Computed values

Re2Al in I4/mmm, No. 139
functional: r²SCAN+rVV10
mass per unit volume: 15.68 g/cm3
cohesive energy per atom: 6.87 eV/atom
density of states at the Fermi level: 0.451 per eV per atom